Computed values

Compound & Symmetry & Case & Functional & Remark & Result \\
\hline
6R-TaS$_{2}$ & - & neutral B interstitial defect (B$_{i}$), 24 atoms/cell & r²SCAN & - & density of states N(E) averaged over approximately E$_{F}$ ± 0.4 eV 0.388 states/eV per atom \\
Sn$_{2}$CGe & R3m, rhombohedral & neutral vacant Ge site (VGe), 28 atoms/cell & RPBE & - & density of states N(E) averaged over approximately E$_{F}$ ± 0.4 eV 0.195 states/eV per atom \\
WSiC$_{2}$ & P3m1, trigonal & neutral vacant C site (VC) (next to 4 W), 32 atoms/cell & revTPSS & - & density of states N(E) averaged over approximately E$_{F}$ ± 0.4 eV 0.294 states/eV per atom \\
Al4B4N7As & Pm & C substituting for N (site 2 of 7), 14.3% C & r2SCAN+rVV10 & - & density of states N(E) averaged over approximately E$_{F}$ ± 0.4 eV 0.029 states/eV per atom \\
Pd3PtGe2Si2 & Pm & - & rSCAN & - & density of states N(E) averaged over approximately E$_{F}$ ± 0.4 eV 0.248 states/eV per atom \\
WMoC & P2$_{1}$2$_{1}$2, orthorhombic & neutral vacant C site (VC) (next to 4 Mo and 2 W), 24 atoms/cell & r²SCAN & - & density of states N(E) averaged over approximately E$_{F}$ ± 0.4 eV 0.507 states/eV per atom \\
Bi$_{2}$RuFeO$_{6}$ & R3, rhombohedral & neutral Li interstitial defect (Li$_{i}$), 30 atoms/cell & r²SCAN & not the ground state & density of states N(E) averaged over approximately E$_{F}$ ± 0.4 eV 0.308 states/eV per atom; spin polarization near E$_{F}$ -44.10 %; total magnetization of the cell 14.78 Bohr magnetons; largest local spin magnetic moment μ$_{spin}$ 3.654 Bohr magnetons \\
RhPt$_{2}$ & P$\bar{3}$m1, trigonal & substitutional Pd impurity at the Rh site (PdRh), biaxially strained by +1.5% in the (0001) plane ({111} in cubic notation), 25% replaced by palladium & r²SCAN & - & density of states N(E) averaged over approximately E$_{F}$ ± 0.4 eV 1.549 states/eV per atom \\
NbW$_{2}$Mo$_{3}$C$_{6}$ & P3m1, trigonal & substitutional B impurity at the C site (BC) (site 2 of 6), doped with 5.56% boron & GGA-PBE & - & density of states N(E) averaged over approximately E$_{F}$ ± 0.4 eV 0.338 states/eV per atom \\
A15 Cr$_{3}$Si & - & - & GGA-PBEsol & - & density of states N(E) averaged over approximately E$_{F}$ ± 0.4 eV 0.682 states/eV per atom \\
TaTiAl6 & P-6m2 & neutral Al vacancy (site 2 of 2), 24-atom cell & GGA-PBE & - & density of states N(E) averaged over approximately E$_{F}$ ± 0.4 eV 0.537 states/eV per atom \\
RuNiAl$_{6}$ & P$\bar{6}$m2, hexagonal & neutral vacant Al site (VAl) (next to 3 Ru), 32 atoms/cell & DFT-LDA & - & density of states N(E) averaged over approximately E$_{F}$ ± 0.4 eV 0.302 states/eV per atom \\
L12 TiZn$_{3}$ & - & substitutional Zr impurity at the Ti site (ZrTi), doped with 25% zirconium & GGA-PBEsol & - & density of states N(E) averaged over approximately E$_{F}$ ± 0.4 eV 0.694 states/eV per atom \\
La3Y & P63/mmc & Lu substituting for Y, 1 in 6 & WC & - & density of states N(E) averaged over approximately E$_{F}$ ± 0.4 eV 1.724 states/eV per atom \\
β-tin Si & I4$_{1}$/amd, tetragonal & - & GGA-PBE & - & density of states N(E) averaged over approximately E$_{F}$ ± 0.4 eV 0.357 states/eV per atom \\
Ru$_{4}$GeP & P4mm, tetragonal & - & revTPSS & - & density of states N(E) averaged over approximately E$_{F}$ ± 0.4 eV 0.935 states/eV per atom \\